Calculated properties

According to r²SCAN, oxygen at the [1-10] tilt Σ3 (111) symmetric coincidence-site-lattice grain boundary in BCC W (most stable site, one solute atom per 0.70 nm²) has a minimum O-W distance from the solute of 2.15 Å, a Bader charge on the O solute atom of -1.28 e and a Voronoi atomic volume of segregated O of 11.5 Å³.